Calculated properties

When Sb on the Si site in beta-silicon nitride (net spin moment: 1 μB for charge 0, 0 μB for charge -1, metastable defect configuration for charge -1) is calculated with r²SCAN (remark: one charge is never the lowest (negative U); such values missed their lab check), the Franck–Condon energy EFC in final charge state 0, from the ground-state geometry of initial charge state -1 is 1.09 eV, the SHR in charge state 0, from the geometry of charge state -1 is 31, the effective vibrational energy ħΩ of the charge 0 state along the 0/-1 configuration coordinate is 30 meV, the Franck–Condon energy EFC in final charge state -1, from the ground-state geometry of initial charge state 0 is 1.11 eV, the SHR in charge state -1, from the geometry of charge state 0 is 26 and the effective vibrational energy ħΩ of the charge -1 state along the 0/-1 configuration coordinate is 37 meV.
We ran HSE06 on Co on Zr's site in monoclinic ZrO2 [P21/c] (net spin 4 μB at charge -1 and 3 μB at charge -2) (remark: such values missed their lab check) and found that its Franck–Condon energy EFC in final charge state -1, from the ground-state geometry of initial charge state -2 is 0.95 eV, its SHR in charge state -1, from the geometry of charge state -2 is 19, its effective vibrational energy ħΩ of the charge -1 state along the -1/-2 configuration coordinate is 42 meV, its Franck–Condon energy EFC in final charge state -2, from the ground-state geometry of initial charge state -1 is 1.02 eV, its SHR in charge state -2, from the geometry of charge state -1 is 22 and its effective vibrational energy ħΩ of the charge -2 state along the -1/-2 configuration coordinate is 40 meV.
When a pair made of a vacant O site and F on the O site in monoclinic hafnium oxide [P2₁/c] (4-fold Hf-coordinated O site (mean distance 2.20 Å) and 3-fold Hf-coordinated O site (mean distance 2.08 Å), total magnetic moment 1 μB for q = +2 and 0 μB for q = +1, metastable configuration for q = +2) is calculated with DD-r2SCAN (remark: the pair isn't bound at some charges; such values missed their lab check), the Franck–Condon energy EFC in final charge state +2, from the ground-state geometry of initial charge state +1 is 1.02 eV, the SHR in charge state +2, from the geometry of charge state +1 is 31, the effective vibrational energy ħΩ of the charge +2 state along the +2/+1 configuration coordinate is 27 meV, the Franck–Condon energy EFC in final charge state +1, from the ground-state geometry of initial charge state +2 is 1.03 eV, the SHR in charge state +1, from the geometry of charge state +2 is 30 and the effective vibrational energy ħΩ of the charge +1 state along the +2/+1 configuration coordinate is 28 meV.
When Fe on Al's site in α-Al2O3 [R-3c] (net spin 4 μB at charge -1 and 3 μB at charge -2) is calculated with r²SCAN (remark: such values missed their lab check), the Franck–Condon energy EFC in final charge state -1, from the ground-state geometry of initial charge state -2 is 1.16 eV, the SHR in charge state -1, from the geometry of charge state -2 is 18, the effective vibrational energy ħΩ of the charge -1 state along the -1/-2 configuration coordinate is 54 meV, the Franck–Condon energy EFC in final charge state -2, from the ground-state geometry of initial charge state -1 is 1.07 eV, the SHR in charge state -2, from the geometry of charge state -1 is 17 and the effective vibrational energy ħΩ of the charge -2 state along the -1/-2 configuration coordinate is 51 meV.
We ran HISS on a vacant O site in α-quartz silica [P3₂21] (net spin moment: 1 μB for charge +1, 0 μB for charge 0, metastable defect configuration for charge 0) (remark: one charge is never the lowest (negative U); such values missed their lab check) and found that its Franck–Condon energy EFC in final charge state +1, from the ground-state geometry of initial charge state 0 is 1.62 eV, its SHR in charge state +1, from the geometry of charge state 0 is 33, its effective vibrational energy ħΩ of the charge +1 state along the +1/0 configuration coordinate is 43 meV, its Franck–Condon energy EFC in final charge state 0, from the ground-state geometry of initial charge state +1 is 1.61 eV, its SHR in charge state 0, from the geometry of charge state +1 is 31 and its effective vibrational energy ħΩ of the charge 0 state along the +1/0 configuration coordinate is 44 meV.
When In on the As site in CuAu-type As₂GaIn (total magnetization (μB): 1 for q = +1, 0 for q = 0) is calculated with r²SCAN (remark: from an extrapolated curve; such values missed their lab check), the Franck–Condon energy EFC in final charge state +1, from the ground-state geometry of initial charge state 0 is 0.14 eV and the SHR in charge state +1, from the geometry of charge state 0 is 16.
We ran DD-r2SCAN on a pair made of a vacant O site and Mg on the Zn site in IGZO [P2/m] (cation-ordered structure, O site coordinated by 3 In + 1 Zn (mean distance 2.12 Å), total magnetic moment 0 μB for q = +2 and 1 μB for q = +1) (remark: one charge is never the lowest (negative U); the pair isn't bound at some charges; such values missed their lab check) and found that its Franck–Condon energy EFC in final charge state +2, from the ground-state geometry of initial charge state +1 is 1.10 eV, its SHR in charge state +2, from the geometry of charge state +1 is 46, its effective vibrational energy ħΩ of the charge +2 state along the +2/+1 configuration coordinate is 20 meV, its effective vibrational energy ħΩ of the charge +1 state along the +2/+1 configuration coordinate is 19 meV and its luminescence band width at 0 K for capture of a hole by the defect with charge +1 is 0.44 eV.
We ran r²SCAN on a substitutional Fe impurity in silicon (total magnetization (μB): 4 for q = 0, 5 for q = -1) (remark: the spin is unsure; such values missed their lab check) and found that its Franck–Condon energy EFC in final charge state 0, from the ground-state geometry of initial charge state -1 is 0.05 eV, its SHR in charge state 0, from the geometry of charge state -1 is 2.9, its effective vibrational energy ħΩ of the charge 0 state along the 0/-1 configuration coordinate is 19 meV, its Franck–Condon energy EFC in final charge state -1, from the ground-state geometry of initial charge state 0 is 0.07 eV, its SHR in charge state -1, from the geometry of charge state 0 is 3.5 and its effective vibrational energy ħΩ of the charge -1 state along the 0/-1 configuration coordinate is 20 meV.